formula & symmetry & theory & result \\
\hline
tetragonal Pd$_2$CuSn & P4/mmm, #123 & PBEsol & density of states within about 0.2 eV of the Fermi energy 0.380 states/eV per atom; average Fermi velocity 6.982 10⁵ m/s; G$_{VRH}$ 54.07 GPa; Young's modulus E in the Hill approximation 146.4 GPa; elastic modulus C$_{11}$ 214.5 GPa; elastic modulus C$_{12}$ 137.9 GPa \\
tetragonal Sc$_3$Au$_2$Zn & P4/mmm, #123 & SevenNet-l3i5 (machine-learned potential) & G$_{VRH}$ 24.52 GPa; Young's modulus E in the Hill approximation 67.63 GPa; elastic modulus C$_{11}$ 117.0 GPa; elastic modulus C$_{12}$ 86.16 GPa; elastic modulus C$_{13}$ 82.00 GPa; elastic modulus C$_{33}$ 108.3 GPa \\